Within LAK on r2SCAN geometries, an O atom (bonded to 1 Ga and 2 Zn; to 1 Ga and 3 Zn without the defect; 2.24 Å from the defect) at interstitial H (charge -1; as a hydroxyl; nearest metals Zn at 2.4 Å, Zn at 2.4 Å, Ga at 2.5 Å, In at 2.9 Å and Ga at 2.9 Å) in amorphous InGaZnO4 with a low mass density of 5.53 g cm⁻³ (remark: such values missed their lab check; a learned potential made the glass; metals trap two of the electrons, and in HSE06 such forms are almost never as stable as charge +1; includes a lasting rearrangement of the glass) is found to have a ¹⁷O quadrupolar coupling constant C_Q of 3.74 MHz.